Compound  Space group  System  Theory  SC transition temperature (r2SCAN, electron-doped, 0.02 e⁻/atom) [K]  Tc (anisotropic, r2SCAN, 0.02 e⁻/atom doping) [K]  λ (r2SCAN, electron doping of 0.02 e/atom)  Logarithmic average phonon frequency ω_log at a doping of 0.02 electrons per atom in r2SCAN [meV]
SbSiTe3  R-3  carriers: electrons, per-atom: 0.02  r2SCAN  1.5  1.5  0.56  7.7